First-principles data

According to r2SCAN+U, Mn4PtAl2B4O12 in I-42m has a heat of formation of -2.40 eV per atom.
At the r2SCAN meta-GGA level, Cu2Au4O3 in C2, monoclinic shows a heat of formation of -0.35 eV per atom.
At the r2SCAN meta-GGA level, Sc3FeC4 in Immm (no spin) shows a heat of formation of -0.48 eV per atom.
At the r2SCAN+U level, CuTaO3 in R-3c, rhombohedral shows a heat of formation of -2.36 eV per atom.
At the r2SCAN meta-GGA level, Mn17Co10SnSi8 in I4/mmm, tetragonal shows a heat of formation of -0.32 eV per atom.
At the r2SCAN meta-GGA level, La2V2Ge3 in Cmcm shows a heat of formation of -0.58 eV per atom.
According to r2SCAN meta-GGA, Zr2Ge3 in Imma, orthorhombic has a heat of formation of -0.71 eV per atom.
According to r2SCAN+U, FeF3 in P21/m has a heat of formation of -2.63 eV per atom. As measured, FeF3 (R-3c) has a formation enthalpy of -1020 kJ/mol.